Computed values

CaSb2S3O [Cm] by SevenNet-l3i5 (machine-learned potential) → volume 25 Å3/atom
CaAl2Te4 [P4/nbm] by MS2 → theoretical band-gap energy 1.7 eV
MgMoPt6 [P4/mmm] by optB86b-vdW → electronic density of states near the Fermi level (within about 0.2 eV) 0.690 states/eV per atom
MgZn3Zr4Rh4 [I4mm] by hybrid DFT (HSE06) → electronic density of states near the Fermi level (within about 0.4 eV) 0.452 states/eV per atom
TaRu3Ge2 [P4/mmm], +1.6% [001] uniaxial strain, lateral dimensions fixed by PET-OMat-S (machine-learned potential) (remark: without LO-TO splitting) → ω_max(Γ) 242 cm^-1
cubic CeO2, (001) in-plane biaxial strain of -2.4%, no out-of-plane cell relaxation by PET-OMat-S (machine-learned potential) → strain energy per atom 22.06 meV/atom, average in-plane stress (tensile positive) -11.39 GPa
Ru3PdAl4 [Im-3m] by DFT (r2SCAN) → electronic density of states near the Fermi level (within about 0.4 eV) 0.564 states/eV per atom, Voigt–Reuss–Hill shear modulus 119.6 GPa, Young's modulus (Voigt–Reuss–Hill average) 302.1 GPa, Γ-point frequency of the computational cell's topmost phonon branch 352.2 cm^-1, formation energy referenced to the Pm-3m phases of PdAl and RuAl -61.36 meV/atom, Poisson's ratio from the Hill-averaged bulk and shear moduli 0.263
NaCeS2 [R-3m] by LDA+SOC → largest atomic spin magnetic moment 0.852 μB, magnitude of the largest atomic orbital magnetic moment 0.928 μB
CdHgZn2S4 [P3m1] by Stillinger-Weber (force field) (remark: without LO-TO splitting) → ω_max(Γ) 449 cm^-1
ReMo2S5Te [Cm] by r2SCAN+D3(BJ) → average nearest-neighbor distance around Mo (CN = 6) 2.460 Å, average nearest-neighbor distance around Re (CN = 6) 2.438 Å
SrCa2Ga3 [P4/mmm] by DFT (PBEsol) → compression modulus 39 GPa
CdGa4P4Se [R3m], -0.5% uniaxial strain along [0001] by DFT (PBEsol) (remark: doubtful) → static dielectric constant ε0 13
In5PAs3Sb [Imm2] by hybrid DFT (HSE06) → theoretical minimum direct band gap 0.347 eV
Pb3SeTe2 [Immm] by optB88-vdW → volume 34 Å3/atom
Mg3CdTeS3 [R3m] by DFT-LDA → volume 25 Å3/atom
HfPtS3Se [Cm] by HSE06+D3(BJ) → volume 20 Å3/atom
K2GeBr4 [C2/m] by DFT-LDA → theoretical minimum direct band gap 2.453 eV
TbRu2B2 [I4/mmm], cell parameters taken from TbFe2B2 by PBEsol+SOC → magnetization M 1.2 μB/atom
Lu2CuAu [Fm-3m] by DFT (PBEsol) → electronic density of states near the Fermi level (within about 0.2 eV) 0.496 states/eV per atom, average vF 5.085 10⁵ m/s
ordered CaSe0.5Te0.5 [P-6m2] by hybrid DFT (HSE06) (remark: without LO-TO splitting) → ω_max(Γ) 218 cm^-1
YCuSSe [P3m1] by DFT (r2SCAN) → mass density 5.014 g/cm³, mean nearest-neighbour (NN) spacing 2.427 Å, unit-cell parameter a 4.033 Å, lattice constant c 6.195 Å, mean bond length between the Y site and its 6 nearest neighbours 2.811 Å
Hf2TiSe3Te3 [P3m1], P = 1 GPa by rVV10 → electronic density of states near the Fermi level (within about 0.2 eV) 0.310 states/eV per atom
CaZnPtGe2 [I-4m2] by BLYP → formation energy -0.6 eV per atom
K2SCl4 [I4/mmm] by vdW-DF2 → formation energy -1.4 eV per atom
Ca2C4N4Se3S [P1] by DFT (PBEsol) → static dielectric constant ε0 9
Zn2Ge2P3Sb [C2] by PET-OMAD-S (machine-learned potential) → Voigt–Reuss–Hill shear modulus 39.16 GPa, Young's modulus (Voigt–Reuss–Hill average) 99.16 GPa, Poisson's ratio from the Hill-averaged bulk and shear moduli 0.266, polycrystalline longitudinal sound velocity 5.092 km/s, transverse elastic wave velocity in the polycrystal 2.875 km/s, Debye temperature from elastic wave velocities 342.4 K
ordered Zn0.625Hg0.375S [P3m1] by DFT (r2SCAN) → formation energy -0.7 eV per atom
Bi2S2BrI [Pmm2], cell parameters taken from Lu2S2BrI by HSE06+D3 → theoretical minimum direct band gap 2.358 eV
CdCo2P2 [I4/mmm], (100) in-plane biaxial strain of +1.5%, no out-of-plane cell relaxation by WC → electronic density of states near the Fermi level (within about 0.2 eV) 0.665 states/eV per atom
ordered Mg0.5Hg0.5Se [P-4m2] by DFT (PBEsol) → Γ-point frequency of the computational cell's topmost phonon branch 278.0 cm^-1
MgAuIn [F-43m] by DFT-LDA → compression modulus 80 GPa
BaZn2O3 [Immm] by DFT (r2SCAN) → unit-cell parameter a 3.531 Å, lattice parameter b 4.310 Å, lattice constant c 10.47 Å, mass density 6.588 g/cm³, mean nearest-neighbour (NN) spacing 2.131 Å, average nearest-neighbor distance around Ba (CN = 8) 2.822 Å